Simulation summary

tetragonal NbRh₄Al₅ (P4/mmm) was studied in r2SCAN+D3(BJ), where its density of states within about 0.2 eV of the Fermi level equals 0.290 states/eV per atom.
The (100) surface of BaRh2GaAs (I4mm) (6.3 Å film) was studied in DFT-PBEsol, where its density of states within about 0.2 eV of the Fermi level equals 0.667 states/eV per atom.
Within GAM, a (001)-oriented surface of tetragonal MgIn₄Ga₄ (I4/mmm) (7.1-Å-thick slab) (remark: doubtful) is found to have a density of states within about 0.2 eV of the Fermi level of 0.243 states/eV per atom.
Within LDA+SOC, the (100) surface of Hf4Fe (I4/m) (7.7 Å film) is found to have a density of states within about 0.2 eV of the Fermi level of 1.326 states/eV per atom and a largest spin moment on one atom of 0.000 μB.